MgHgZn2Te4 (space group I-4), light: sun, lifetime: 1, gap: HSE06, bands: semilocal by a photovoltaic cell's simulation (drift-diffusion, with HSE06's gap and AMSET on r2SCAN's bands) -> cell efficiency in sunlight 18.9 %, open-circuit voltage in sunlight 0.88 V, short-circuit current per watt in sunlight 270 mA/W, fill factor in sunlight 79 %
Rb5K4Pt2C4I5 (space group C2/m), light: sun, lifetime: 1, gap: HSE06, bands: semilocal by a photovoltaic cell's simulation (drift-diffusion, with HSE06's gap and AMSET on r2SCAN's bands) -> cell efficiency in sunlight 16.4 %, open-circuit voltage in sunlight 0.75 V, short-circuit current per watt in sunlight 286 mA/W, fill factor in sunlight 77 %
Cu2MgGeSe4 (space group I-4), light: sun, lifetime: 1, gap: HSE06, bands: semilocal by a photovoltaic cell's simulation (drift-diffusion, with HSE06's gap and AMSET on r2SCAN's bands) -> cell efficiency in sunlight 17.5 %, open-circuit voltage in sunlight 0.66 V, short-circuit current per watt in sunlight 346 mA/W, fill factor in sunlight 76 %
MgHgTe2 (space group I-42d), light: sun, lifetime: 1, gap: HSE06, bands: semilocal by a photovoltaic cell's simulation (drift-diffusion, with HSE06's gap and AMSET on r2SCAN's bands) -> cell efficiency in sunlight 18.3 %, open-circuit voltage in sunlight 0.78 V, short-circuit current per watt in sunlight 301 mA/W, fill factor in sunlight 78 %
LiBaSr2Sc2GaAs2O5 (space group Cmme) by a photovoltaic cell's simulation (drift-diffusion, with HSE06's gap and AMSET on r2SCAN's bands) -> cell efficiency in sunlight 3.7 %, fill factor in sunlight 80 %, short-circuit current per watt in sunlight 43 mA/W, open-circuit voltage in sunlight 1.09 V
Ba4BiSbTe (space group I212121), light: sun, lifetime: 1, gap: HSE06, bands: semilocal by a photovoltaic cell's simulation (drift-diffusion, with HSE06's gap and AMSET on r2SCAN's bands) -> cell efficiency in sunlight 14.1 %, open-circuit voltage in sunlight 0.57 V, short-circuit current per watt in sunlight 339 mA/W, fill factor in sunlight 73 %
chalcopyrite CdSiAs2 (space group I-42d), light: sun, lifetime: 1, gap: HSE06, bands: semilocal by a photovoltaic cell's simulation (drift-diffusion, with HSE06's gap and AMSET on r2SCAN's bands) -> cell efficiency in sunlight 18.5 %, open-circuit voltage in sunlight 0.84 V, short-circuit current per watt in sunlight 277 mA/W, fill factor in sunlight 79 %
Rb7K2Pt2C4I5 (space group C2/m), light: sun, lifetime: 1, gap: HSE06, bands: semilocal by a photovoltaic cell's simulation (drift-diffusion, with HSE06's gap and AMSET on r2SCAN's bands) -> cell efficiency in sunlight 17.2 %, open-circuit voltage in sunlight 0.83 V, short-circuit current per watt in sunlight 264 mA/W, fill factor in sunlight 79 %
AgZn2InSe4 (space group Pc) by a photovoltaic cell's simulation (drift-diffusion, with HSE06's gap and AMSET on r2SCAN's bands) -> cell efficiency in sunlight 18.3 %, fill factor in sunlight 78 %, short-circuit current per watt in sunlight 279 mA/W, open-circuit voltage in sunlight 0.84 V